Computed values

Task: estimate the PBE0@PBE result for the (100) face of tetragonal AlB2N3 (I-4m2) (5.4 Å thick film).
Answer: ionisation energy 7.18 eV

Task: estimate the r2SCAN meta-GGA result for monoclinic ordered TiSi0.5Ge0.5 (C2/m).
Answer: V/N 15.2 Å³/atom

Q: What does DFT (PBEsol) give for the (100) surface of In3GaTe4 (I-42m) (12.4 Å film)?
A: The ionisation energy is 4.71 eV.

Task: estimate the SevenNet-l3i5 (machine-learned potential) result for a vanadium-for-Ti substitution in cubic H6LiSrTi (F-43m) (1-in-4 replacement).
Answer: substitution energy 0.35 eV